Compound, Symmetry, Case, Method, Remark, Result
CaPbSn2O6, #25, at p = 6 GPa, r2SCAN, -, maximum first-shell bond length around oxygen 2.076 angstrom; volume change -3.651 %
calcium ferrite-type CaAl2O4, -, +1.5% biaxial strain parallel to (001), r2SCAN, -, maximum first-shell bond length around oxygen 2.024 angstrom; ε_zz (z normal to the (001) plane) -0.935 %
C6H10N2O4, #72, at p = 4 GPa, HSE06+D3, -, maximum first-shell bond length around oxygen 1.263 angstrom; volume change -10.54 %
K2ZrTiO6, Cm, +0.8% uniaxial strain along [100], HSE06, -, maximum first-shell bond length around oxygen 2.131 angstrom; mean transverse strain ε_trans -0.215 %
ordered Rb0.5K0.5CO, #63, +1.5% strain applied along the [010] axis, HSE06, -, maximum first-shell bond length around oxygen 1.301 angstrom; mean transverse strain ε_trans -0.157 %
Sr5CaO6, #12, -2% biaxial strain parallel to (010), HSE06, -, maximum first-shell bond length around oxygen 2.620 angstrom; ε_zz (z normal to the (010) plane) 1.290 %
calcium selenite, #14, -1.5% biaxial strain parallel to (010), r2SCAN, -, maximum first-shell bond length around oxygen 1.725 angstrom; ε_zz (z normal to the (010) plane) 0.695 %
KAlO2, Pbca, -1.6% biaxial strain in the (001) plane, r2SCAN, -, maximum first-shell bond length around oxygen 1.759 angstrom; ε_zz (z normal to the (001) plane) 1.443 %
GdY3Cu2O8, Amm2, +1% uniaxial strain along [010], PBEsol, -, maximum first-shell bond length around oxygen 2.255 angstrom; mean transverse strain ε_trans -0.204 %
triclinic CuWO4, P-1, at 3 GPa, r2SCAN, -, maximum first-shell bond length around oxygen 2.051 angstrom; volume change -2.922 %
post-perovskite Fe2O3, Cmcm, +1.2% biaxial strain in the (010) plane, r2SCAN, -, maximum first-shell bond length around oxygen 2.058 angstrom; ε_zz (z normal to the (010) plane) -0.844 %
Ge2N2O, Cmc21, -0.75% uniaxial strain along [100], HSE06, -, maximum first-shell bond length around oxygen 1.749 angstrom; mean transverse strain ε_trans 0.147 %
lithium chromite, #12, -1.5% biaxial strain parallel to (001), PBEsol, -, maximum first-shell bond length around oxygen 2.098 angstrom; ε_zz (z normal to the (001) plane) 0.849 %
lead(II) oxalate, #15, +0.8% biaxial strain parallel to (010), r²SCAN+rVV10, -, maximum first-shell bond length around oxygen 1.268 angstrom; ε_zz (z normal to the (010) plane) -1.048 %
C16H11BrO, #14, at p = 1.5 GPa, HSE06+D3, -, maximum first-shell bond length around oxygen 1.214 angstrom; volume change -9.793 %
PtSeO4, #63, at p = 7.5 GPa, HSE06, doubtful: two programs disagree under PBEsol, maximum first-shell bond length around oxygen 2.004 angstrom
Na2Ba2UO2S4, P-1, +2.4% uniaxial strain along [001], HSE06, -, maximum first-shell bond length around oxygen 1.848 angstrom
paramontroseite vanadium(IV) oxide, -, +2% strain applied along the [001] axis, r2SCAN, -, maximum first-shell bond length around oxygen 2.090 angstrom; mean transverse strain ε_trans -0.572 %
fergusonite LuNbO4, C2/c, -2% uniaxial strain along [010], HSE06, -, maximum first-shell bond length around oxygen 1.912 angstrom; mean transverse strain ε_trans 0.410 %
C2H18CdN2O12S2, #2, -0.8% biaxial strain parallel to (001), HSE06+D3, -, maximum first-shell bond length around oxygen 1.479 angstrom
brookite (titanium(IV) oxide), -, +0.75% strain applied along the [100] axis, r2SCAN, -, maximum first-shell bond length around oxygen 2.049 angstrom; mean transverse strain ε_trans -0.252 %
Ni3O4, #65, +3% biaxial strain parallel to (001), r2SCAN, -, maximum first-shell bond length around oxygen 2.055 angstrom; ε_zz (z normal to the (001) plane) -2.273 %
orthorhombic indium(III) tungstate, -, -, HSE06, -, maximum first-shell bond length around oxygen 1.768 angstrom
double perovskite tricalcium tungstate, -, at p = 4.5 GPa, HSE06, -, maximum first-shell bond length around oxygen 1.923 angstrom; volume change -3.189 %
Ca3Ti2O7, #36, at p = 20 GPa, r2SCAN, -, maximum first-shell bond length around oxygen 1.924 angstrom; volume change -9.403 %
C4O2Se4, #14, at p = 1.5 GPa, HSE06+D3, -, maximum first-shell bond length around oxygen 1.203 angstrom; volume change -12.22 %
strontium hafnium oxide, #63, +2% strain applied along the [100] axis, HSE06, -, maximum first-shell bond length around oxygen 2.077 angstrom; mean transverse strain ε_trans -0.391 %
C8H12O4, #2, at p = 8 GPa, r²SCAN+D3(BJ), -, maximum first-shell bond length around oxygen 1.215 angstrom; volume change -19.58 %
Sr2GeO4, Fddd, +1.6% uniaxial strain along [100], r2SCAN, -, maximum first-shell bond length around oxygen 1.774 angstrom; mean transverse strain ε_trans -0.422 %
kyanite (Al2SiO5), -, -, r2SCAN, -, maximum first-shell bond length around oxygen 1.988 angstrom